[PBEsol on HSE06 geometries] GaAs, Ti in an interstitial position (Ti_i), charge +2, spin 1, about C3v symmetry, nucleus: As with 4 Ga at 2.48 to 2.52 Å and 1 Ti at 2.87 Å, 2.87 Å from the atom with the most spin, mean of 3 alike: quadrupole coupling constant e²qQ/h of ⁷⁵As = -24.3 MHz, net spin within the atom's Voronoi cell = 0.067 electrons